Compound, Symmetry, Case, Theory, Result
hexagonal La2CuSi3, P-6m2, "Ba_La, substituted fraction x = 1/8", DFT-PBE, density of states within about 0.4 eV of the Fermi level 0.544 states/eV per atom
rhombohedral MnCo7, R-3m, "Al_Co (site 1 of 4), substituted fraction x = 1/28", DFT-r2SCAN, density of states within about 0.4 eV of the Fermi level 0.799 states/eV per atom; spin polarisation near the Fermi level -61.06 %; net spin moment of the cell 62.54 μB; largest spin moment on one atom 3.159 μB